First-principles data

## AsI3 (R-3), -0.8% uniaxial strain along [1-100]
r2SCAN+D3(BJ) results
remark: doubtful
harmonic average of the effective mass of holes over crystal directions: 1.262 m₀

## rhombohedral ordered Ge0.4Si0.6 (No. 160), +3% biaxial strain in (0001), no Poisson relaxation
GFN1-xTB (tight binding) results
harmonic average of the effective mass of holes over crystal directions: 0.269 m₀
E(ε) − E(0): 21.57 meV/atom
⟨σ∥⟩ (tension positive): 4.539 GPa

## CsPbI2Br perovskite (No. 123)
PBEsol+D3(BJ) results
harmonic average of the effective mass of holes over crystal directions: 0.101 m₀

## CdI2-type hafnium diselenide, shear strain of +2.4% between the [11-20] and [0001] directions
rev-vdW-DF2 results
harmonic average of the effective mass of holes over crystal directions: 0.275 m₀
E(ε) − E(0): 0.510 meV/atom
τ_shear: 0.268 GPa

## MgZn4S3Se2 (R3m)
rSCAN results
harmonic average of the effective mass of holes over crystal directions: 0.417 m₀

## rutile SnO2 (P42/mnm), +3% uniaxial strain along [001]
DFT (PBEsol) results
remark: doubtful
harmonic average of the effective mass of holes over crystal directions: 1.388 m₀

## InScN2 (P4/mmm)
SCAN results
remark: doubtful
harmonic average of the effective mass of holes over crystal directions: 0.521 m₀

## K5NaSe3 (P-62m)
r2SCAN meta-GGA results
harmonic average of the effective mass of holes over crystal directions: 1.533 m₀

## trigonal InGaAlP3 (No. 156), shear strain of +3.6% between the [1-100] and [0001] directions
DFT-LDA results
harmonic average of the effective mass of holes over crystal directions: 0.250 m₀
E(ε) − E(0): 3.420 meV/atom
τ_shear: 1.428 GPa

## monoclinic ordered Hf0.5Zr0.5O2 (No. 7)
r2SCAN meta-GGA results
remark: doubtful
harmonic average of the effective mass of holes over crystal directions: 2.529 m₀

## orthorhombic Si3N2O3 (No. 36), at the lattice parameters of Ge3N2O3
DFT (PBEsol) results
remark: doubtful
harmonic average of the effective mass of holes over crystal directions: 1.579 m₀

## orthorhombic SiS2 (Ibam), at 2 GPa
DFT-LDA results
harmonic average of the effective mass of holes over crystal directions: 1.134 m₀

## AlBP2 (P3m1), +2% biaxial strain in the (0001) plane
DFT (PBE) results
harmonic average of the effective mass of holes over crystal directions: 0.420 m₀

## YTeI, nanosheet
PW91 results
harmonic average of the effective mass of holes over crystal directions: 0.572 m₀
average in-plane Young's modulus of the sheet: 27.65 N/m

## monoclinic Al2Ga2P3As (No. 6), ε_[100] = -0.8%, uniaxial
DFT (PBE) results
harmonic average of the effective mass of holes over crystal directions: 0.293 m₀
E(ε) − E(0): 0.664 meV/atom
applied uniaxial stress (σ > 0 for tension): -1.217 GPa

## monoclinic Mo4S3Se2Te3 (No. 6)
GLLB-SC results
harmonic average of the effective mass of holes over crystal directions: 1.492 m₀